Q: What does r2SCAN give for Al2CaC2 in P-3m1?
A: The C13 is 47.67 GPa, the C33 is 260.6 GPa, the C44 is 110.3 GPa, the ν_VRH is 0.158, the longitudinal sound speed in the polycrystalline material is 9.784 km/s and the isotropic aggregate V_S is 6.237 km/s.

Q: What does LDA give for AsSeI in P21/m?
A: The bulk modulus B_0 is 24 GPa.

Q: What does PBEsol give for NaHClBr in Cm?
A: The theoretical smallest valence-to-conduction band gap at the same k-point is 4.688 eV.

Task: estimate the optB86b-vdW result for CrPbF6 in R-3 (on the lattice of PbMoF6).
Answer: DOS within ~0.2 eV of E_F 0.995 states/eV per atom, spin polarization P close to the Fermi level 100 % and highest spin magnetic moment among all atomic sites 1.895 μB

Task: estimate the rVV10 result for ZrHf2S5Se in Cm.
Answer: harmonic average of the effective mass of holes over crystal directions 0.702 m₀

Q: What does r2SCAN give for Au4Fr4SeS3 in Imm2?
A: The V/N is 36.6 Å³ per atom.

Q: What does rSCAN give for In2Mn in P4/mmm?
A: The DOS within ~0.2 eV of E_F is 0.510 states/eV per atom, the Fermi-surface average of v_F is 6.848 10⁵ m/s, the spin polarization P close to the Fermi level is -20.18 % and the highest spin magnetic moment among all atomic sites is 3.547 μB.

Q: What does OFR2 give for ZrScGe2As2 in P4mm?
A: The DOS within ~0.2 eV of E_F is 0.509 states/eV per atom.

Task: estimate the HSE06+D3(BJ) result for PtZrS3Te in P3m1.
Answer: lowest ω_opt(Γ) (< 0 if imaginary) 37.91 cm-1

Task: estimate the MACE-MPA-0 (machine-learned potential) result for Cr4MnCaSe8 in F-43m.
Answer: V/N 23.4 Å³ per atom

Q: What does PBEsol give for IrHfCa in P4/nmm?
A: The DOS within ~0.2 eV of E_F is 1.044 states/eV per atom, the Hill-averaged shear modulus G_H is 19.58 GPa, the VRH Young's modulus is 54.05 GPa, the C11 is 121.9 GPa, the C12 is 72.27 GPa and the C13 is 57.59 GPa.

Q: What does PBEsol give for ZnFe2Y in R3m?
A: The crystal density is 6.690 g/cc, the ⟨d_NN⟩ is 2.492 angstrom, the unit-cell edge length a is 3.941 angstrom, the unit cell dimension c is 14.72 angstrom and the average nearest-neighbor distance at the 6-coordinate Fe site is 2.378 angstrom.

Task: estimate the r2SCAN+SOC result for GaIn3As2Sb2 in C2/m.
Answer: E_form -0.05 eV atom⁻¹

Task: estimate the r2SCAN result for Ta8Si3Ge in P422.
Answer: lowest ω_opt(Γ) (< 0 if imaginary) 101.2 cm-1

Task: estimate the PBEsol result for BaMgAu2Zn2 in P-3m1 (remark: without LO-TO splitting).
Answer: highest phonon wavenumber at q = 0 (without LO–TO splitting) 218 cm-1

Task: estimate the r2SCAN result for Ga2AlPSb2 in P3m1 (+2% biaxial strain in the (10-10) plane, other dimensions held).
Answer: lowest ω_opt(Γ) (< 0 if imaginary) 49.36 cm-1

Task: estimate the PET-MAD-S 1.6 (machine-learned potential) result for V2ScN in Cmmm.
Answer: E_form -0.84 eV atom⁻¹

Task: estimate the r2SCAN result for PdCs2ClBr3 in Amm2.
Answer: lowest ω_opt(Γ) (< 0 if imaginary) 50.92 cm-1, mean clamped-ion dielectric constant 2.711 and polarization-averaged long-wavelength refractive index 1.647

Task: estimate the TASK result for NbFr2SeCl5 in I4mm (+3% uniaxial strain along [001], other dimensions held).
Answer: theoretical smallest valence-to-conduction band gap at the same k-point 2.479 eV

Q: What does r2SCAN give for HgCd4Te5 in R3m (+1.5% shear strain between [11-20] and [0001]) (remark: without LO-TO splitting)?
A: The highest phonon wavenumber at q = 0 (without LO–TO splitting) is 157 cm-1.

Task: estimate the AM05 result for Ni2Fe4Ti3Hf3 in I4/mmm (remark: doubtful: it includes the strain energy of another functional's geometry).
Answer: Hf3Fe2Ni–Ti3Fe2Ni mixing energy (P4/mmm endmembers as reference) 19.67 meV/atom

Q: What does r2SCAN+rVV10 give for Sn2ZnMg3O8 in P-3m1?
A: The V/N is 11.9 Å³ per atom.

Q: What does r2SCAN give for Li2LaAlO4 in I-42m (remark: without LO-TO splitting)?
A: The highest phonon wavenumber at q = 0 (without LO–TO splitting) is 698 cm-1.

Q: What does HSE06 give for Mo3HfC4 in Cmmm?
A: The bulk modulus B_0 is 340 GPa.